compound & symmetry & method & ΔHf [eV/atom] \\
\hline
MgSb4Te7 & P-3m1 & rev-vdW-DF2 & -0.25 \\
Na-Zn-Ga compound NaZnGa2 & Cmcm & MACE-MPA-0 (machine-learned potential) & -0.12 \\